Simulation summary

Compound  Case  Theory  Remark  Zn 1s binding energy shift in the initial-state approximation, relative to the Zn mean in the pristine film [eV]  Zn 1s binding energy shift without final-state effects, relative to the same atom in the absence of the defect [eV]
amorphous GaZnO_x (Ga/Zn = 2/1)  Zn atom (bonded to 5 O; to 6 O without the defect; 3.51 Å from the defect) at an O vacancy holding one H (charge -1; as H on metal; the missing O was bonded to 3 Ga; nearest metals Ga at 1.7 Å, Ga at 1.8 Å, Ga at 2.2 Å, Zn at 2.9 Å and Ga at 3.1 Å)  r²SCAN  not checked against measurements; a learned potential made the glass; metals trap two of the electrons; without the cell's charged background, about 0.2 eV higher per unit of positive charge; with the core hole its sign may differ  -0.06  -0.08
amorphous InZnO_x (In/Zn = 1/5)  Zn atom (bonded to 4 O; 3.21 Å from the defect) at interstitial H (charge -1; as H on metal; nearest metals Zn at 1.7 Å, Zn at 1.7 Å, Zn at 2.9 Å, Zn at 3.1 Å and Zn at 3.2 Å)  r²SCAN  not checked against measurements; a learned potential made the glass; usually not the lowest form at this charge; without the cell's charged background, about 0.2 eV higher per unit of positive charge; with the core hole its sign may differ  0.01  0.07
amorphous GaZnO_x (Ga/Zn = 1/1)  Zn atom (bonded to 4 O; 2.50 Å from the defect) at interstitial H (charge +1; as a hydroxyl; nearest metals Ga at 2.4 Å, Zn at 2.5 Å, Ga at 2.6 Å, Zn at 3.1 Å and Zn at 3.1 Å)  r²SCAN  not checked against measurements; a learned potential made the glass; includes a lasting rearrangement of the glass; without the cell's charged background, about 0.2 eV higher per unit of positive charge; with the core hole its sign may differ  0.10  0.08
amorphous In-Ga-Zn oxide (In:Ga:Zn = 1:3:6)  Zn atom (bonded to 4 O; 3.24 Å from the defect) at an O vacancy (charge 0; the missing O was bonded to 3 In and 1 Zn; nearest metals In at 2.0 Å, Zn at 2.4 Å, In at 2.5 Å, In at 2.5 Å and In at 3.0 Å)  r²SCAN  not checked against measurements; a learned potential made the glass; it may ionize in a larger cell; with the core hole its sign may differ  0.25  0.10